Calculated properties

At the ωB97M-V/C-PCM//B3LYP-D4 level, the aqueous cleavage of the Si-F bond of Si(OSiH3)3-F (a cluster model of fluorinated SiO2) by acid hydrolysis with H3O⁺ (3 additional explicit water molecules, 1 M etchant, associative mechanism) (remark: this method missed its lab check; probably too high, as the hydronium must stay beside the bond) shows a relative Gibbs energy of the pre-reactive complex (25 °C, separated reactants as zero) of 53.9 kJ mol⁻¹, a ΔG‡(TS1) vs. separated reactants (Si–O formation, 25 °C) of 86.6 kJ mol⁻¹, a ΔGIM relative to the sum of the isolated reactants (adduct intermediate, T = 25 °C) of 87.9 kJ mol⁻¹, a G_rel of the second TS (Si–F bond rupture with 2 H transfers, 25 °C, isolated reactants = 0) of 120.4 kJ mol⁻¹ and a Gibbs free energy of the product complex relative to the separated reactants at 25 °C of 84.7 kJ mol⁻¹. At the r2SCAN meta-GGA level, the complex formed by F replacing O and Zr replacing Si (F(O)–Zr(Si)) in low quartz (silica) (charge +1, C1 symmetry, local vibrational mode: the only one, mainly a stretch of Si-F, in a phonon gap) shows a kinetic energy distribution (KED) fraction for the F atom in the defect of 0.32, a squared amplitude of the normalized mass-weighted eigenvector on a Si atom 1.58 Å from the defect F of 0.31, a kinetic energy distribution (KED) fraction for one oxygen atom in the vicinity of the defect of 0.13, a kinetic energy distribution (KED) fraction for one silicon atom in the vicinity of the defect of 0.07 and an angle of the mode eigenvector to the crystallographic c axis at the defect's fluorine atom of 70 °.